(010)-oriented Zr5HfN6 surface (C2/m, no. 12), 4.8 Å thick layer by PET-OMAD-S (machine-learned potential) => surface energy 2.9 J/m²
(100)-oriented Fe2LaAsN surface (Cmcm, no. 63), 3.8 Å thick layer by BLYP (remark: doubtful: it includes the strain energy of another functional's geometry) => surface energy 1.0 J/m²
(10-10)-oriented PtScMgSi surface (P63mc, no. 186), 3.7 Å thick layer by DFT-PBEsol => surface energy 1.6 J/m²
(11-20)-oriented wurtzite GaP surface, 5.7 Å thick layer by PBE+D3(BJ) (remark: doubtful: it includes the strain energy of another functional's geometry) => surface energy 1.0 J/m²; vs experimental value: GaP (F-43m): surface energy = 0.94 J/m² ((110) face, fracture energy, fracture experiments)
(100)-oriented ZnO surface (P42/mnm, no. 136), 5.6 Å thick layer by PET-OMat-S+D3(BJ) (machine-learned potential) => surface energy 0.8 J/m²
(010)-oriented MoW5 surface (Cmmm, no. 65), 9.0 Å thick layer by EAM (force field) => surface energy 2.5 J/m²
(100)-oriented ordered Si1.5Ge0.5C surface (I-4m2, no. 119), 8.1 Å thick layer by PET-OMAD-S (machine-learned potential) => surface energy 1.4 J/m²
(110)-oriented L10 FeNi surface (P4/mmm, no. 123), 3.6 Å thick layer by DFT-PBE => surface energy 2.3 J/m²
(110)-oriented Al2CoMn surface (P4/mmm, no. 123), 5.9 Å thick layer by DFT-PBEsol => surface energy 2.3 J/m²
(001)-oriented rutile GeO2 surface (P42/mnm, no. 136), 7.2 Å thick layer by DFT-PBEsol => surface energy 2.4 J/m²
(11-20)-oriented CuCo surface (R-3m, no. 166), 7.4 Å thick layer by DFT-PBEsol => surface energy 2.3 J/m²
(11-20)-oriented ordered HgS0.5Se0.5 surface (P3m1, no. 156), 8.5 Å thick layer by PET-OMAD-S (machine-learned potential) => surface energy 0.2 J/m²
(001)-oriented Ag2Li surface (P2/m, no. 10), 6.7 Å thick layer by optB86b-vdW (remark: doubtful: it includes the strain energy of another functional's geometry) => surface energy 1.0 J/m²
SnGeN2 (Ima2), (010) surface, 7.8 Å film by PET-OMat-S (machine-learned potential) => surface energy 0.9 J/m²
(100)-oriented MoTi surface (Cmmm, no. 65), 4.7 Å thick layer by DFT-r2SCAN (remark: doubtful: it includes the strain energy of another functional's geometry) => surface energy 2.6 J/m²
(11-20)-oriented AlY2ScO6 surface (P-6m2, no. 187), 5.3 Å thick layer by DFT-r2SCAN => surface energy 1.3 J/m²
SnSb (P4/mmm), (100) surface, 9.3 Å film by DFT (LDA) (remark: doubtful: it includes the strain energy of another functional's geometry) => surface energy 0.5 J/m²
(110)-oriented tetragonal BaO2 surface (I4/mmm, no. 139), 13.3 Å thick layer by PET-MAD-S 1.6+D3(BJ) (machine-learned potential) => surface energy 0.6 J/m²
(100)-oriented AlIn2P2Sb surface (Imm2, no. 44), 10.5 Å thick layer by DFT-r2SCAN => surface energy 0.6 J/m²
HfCo2Si (P4/mmm), (110) surface, 7.9 Å film by DFT-PBE (remark: doubtful: it includes the strain energy of another functional's geometry) => surface energy 1.4 J/m²
(001)-oriented FeB-type HfSi surface, 10.4 Å thick layer by DFT (LDA) (remark: doubtful: it includes the strain energy of another functional's geometry) => surface energy 2.7 J/m²
(10-10)-oriented TiC surface (P63/mmc, no. 194), 9.3 Å thick layer by DFT-PBEsol => surface energy 2.0 J/m²; vs experimental value: TiC (Fm-3m): mean surface energy = 1.19 J/m² (polycrystal)
TiIrO4 (Cmmm), (010) surface, 13.1 Å film by SevenNet-l3i5 (machine-learned potential) => surface energy 0.7 J/m²
(110)-oriented BiLiPd2 surface (Fm-3m, no. 225), 9.1 Å thick layer by DFT-PBE (remark: doubtful: it includes the strain energy of another functional's geometry) => surface energy 0.6 J/m²
(110)-oriented body-centered tetragonal In surface, 4.9 Å thick layer by DFT (LDA) => surface energy 0.6 J/m²; vs experimental value: In (I4/mmm): mean surface energy = 0.674 J/m² (high temperature, near melting point)
(11-20)-oriented Ga2InAs3 surface (P3m1, no. 156), 8.2 Å thick layer by PET-MAD-S 1.6 (machine-learned potential) => surface energy 0.6 J/m²
(11-20)-oriented In3P2As surface (P3m1, no. 156), 10.5 Å thick layer by MACE-MPA-0 (machine-learned potential) => surface energy 0.5 J/m²
(11-20)-oriented ordered CdS0.5Se0.5 surface (R3m, no. 160), 6.3 Å thick layer by DFT-PBEsol => surface energy 0.4 J/m²
(11-20)-oriented ordered Ta0.5Nb0.5N surface (P-6m2, no. 187), 5.8 Å thick layer by PET-OMAD-S (machine-learned potential) => surface energy 2.9 J/m²
(100)-oriented Sn4PbSe5 surface (I4/mmm, no. 139), 6.3 Å thick layer by DFT-PBE (remark: doubtful: it includes the strain energy of another functional's geometry) => surface energy 0.4 J/m²
(001)-oriented SnNa4S4 surface (P-421c, no. 114), 7.0 Å thick layer by WC (remark: doubtful: it includes the strain energy of another functional's geometry) => surface energy 0.4 J/m²
beta-Sn3N4 (P63/m), (0001) surface, 3.4 Å film by DFT-PBEsol => surface energy 0.9 J/m²